Simulation summary

- orthorhombic Sb1 V3 (Cmcm): optB88-vdW density of electronic states g(E) within roughly 0.2 eV on either side of the Fermi level 0.724 states/eV per atom
- orthorhombic Ir1 Ni4 (Immm): DFT-PBEsol density of electronic states g(E) within roughly 0.2 eV on either side of the Fermi level 1.731 states/eV per atom, spin polarization P close to the Fermi level -20.65 %, maximum local spin moment 0.514 μ_B
- SrIr2Si2 (I4/mmm), +1.5% uniaxial strain along [100]: DFT-HSE06 density of electronic states g(E) within roughly 0.2 eV on either side of the Fermi level 0.201 states/eV per atom
- CaHgAl4Ge2 (R-3m): DFT-r2SCAN density of electronic states g(E) within roughly 0.2 eV on either side of the Fermi level 0.147 states/eV per atom
- cubic Cr1 Ru3 (Pm-3m), uniaxial strain ∥ [001]: +1.6%: DFT-PBEsol density of electronic states g(E) within roughly 0.2 eV on either side of the Fermi level 1.068 states/eV per atom, ⟨vF⟩ 4.367 10⁵ m/s, elastic strain energy 3.309 meV per atom, uniaxial tensile stress (negative in compression) 4.759 GPa
- tetragonal Au2 Hf1 (I4/mmm), at 3 GPa: r2SCAN+SOC density of electronic states g(E) within roughly 0.2 eV on either side of the Fermi level 0.469 states/eV per atom, ⟨vF⟩ 3.112 10⁵ m/s
- trigonal ordered ReS0.5Se0.5Te (P3m1): TASK density of electronic states g(E) within roughly 0.2 eV on either side of the Fermi level 0.848 states/eV per atom
- monoclinic Fe3 Ni4 Ta2 (C2/m), with the lattice vectors of V2Fe3Ni4: DFT-r2SCAN density of electronic states g(E) within roughly 0.2 eV on either side of the Fermi level 0.696 states/eV per atom, spin polarization P close to the Fermi level -39.45 %, maximum local spin moment 2.239 μ_B
- tetragonal Ir1 Mo4 (I4/m): MS1 density of electronic states g(E) within roughly 0.2 eV on either side of the Fermi level 1.061 states/eV per atom
- monoclinic Co1 Cu1 In1 Sb1 (P2/m): DFT-HSE06 density of electronic states g(E) within roughly 0.2 eV on either side of the Fermi level 0.282 states/eV per atom
- hexagonal Ga2 Gd1 La1 Ni4 (P-6m2), at 12 GPa: DFT-HSE06 density of electronic states g(E) within roughly 0.2 eV on either side of the Fermi level 0.421 states/eV per atom, spin polarization P close to the Fermi level -0.84 %, maximum local spin moment 7.065 μ_B
- trigonal Cs2 I6 Li1 V1 (P-3m1): DFT-r2SCAN density of electronic states g(E) within roughly 0.2 eV on either side of the Fermi level 0.546 states/eV per atom, spin polarization P close to the Fermi level 99.94 %, maximum local spin moment 2.053 μ_B
- CaCoNiGa2 (P42/mmc): DFT-PBEsol density of electronic states g(E) within roughly 0.2 eV on either side of the Fermi level 0.544 states/eV per atom
- tetragonal Ge2 Ru1 Ta2 (P4/mbm), with the lattice vectors of Hf2RuGe2: DFT-r2SCAN density of electronic states g(E) within roughly 0.2 eV on either side of the Fermi level 0.359 states/eV per atom, Hill shear modulus 78.38 GPa, E_VRH 199.8 GPa, C11 256.9 GPa, C12 83.43 GPa, C13 110.3 GPa
- SnGe5Pb2 (Pmm2), -2.25% uniaxial strain along [001]: rSCAN density of electronic states g(E) within roughly 0.2 eV on either side of the Fermi level 0.115 states/eV per atom, elastic strain energy 2.324 meV per atom, uniaxial tensile stress (negative in compression) -1.168 GPa
- VRu3 (P63/mmc), +1.8% shear strain between [0001] and [11-20]: DFT (LDA) density of electronic states g(E) within roughly 0.2 eV on either side of the Fermi level 1.358 states/eV per atom